reaction Ru(acac)2(CO)$_2$* → Ru(CH$_3$C(O)CHC(CH$_2$)O)(acac)(CO)$_2$* + H* on Ru(10-15) precovered with 10.6 B per nm², 1.69 nm² cell, acac: acetylacetonate / rev-vdW-DF2 (remark: the search may have missed a lower arrangement of the layer) / C-H bond length in the transition state (breaking bond): 1.50 Å / abs(ν$_{imag}$) at the TS, rigid slab: 962 cm⁻¹ / net adsorbate charge at the transition state from Bader analysis: -0.45 e / E$_{ZPE}$(TS) − E$_{ZPE}$(IS): -0.16 eV
reaction Cu(P(CH3)3)(acac)* → Cu(CH3C(O)CHC(CH2)O)(P(CH3)3)* + H* on Al-terminated θ-CuAl2(001) precovered with 16.4 H per nm², 1.83 nm² cell, acac: acetylacetonate / rev-vdW-DF2 (remark: the surface itself rearranges; the layer rearranges into a higher form than its reference, and a lower one may exist; may include a further rebuilding of the surface; a lower path, on which other bonds change too, may exist) / C-H bond length in the transition state (breaking bond): 1.68 Å / abs(ν$_{imag}$) at the TS, rigid slab: 765 cm⁻¹ / net adsorbate charge at the transition state from Bader analysis: -2.74 e / E$_{ZPE}$(TS) − E$_{ZPE}$(IS): -0.20 eV